gas-phase reaction [Zn(NEt2)2]2 → 2 Zn(NEt2)2 / a collision-limit estimate on ωB97M(2)//PBE0-D3(BJ) (remark: not checked against measurements) / upper-bound log10 k(p→∞) at 200 °C, with k in s⁻¹ 4.4 / upper-bound log10 k(p→∞) at 300 °C, with k in s⁻¹ 7.1 / upper-bound log10 k(p→∞) at 400 °C, with k in s⁻¹ 9.0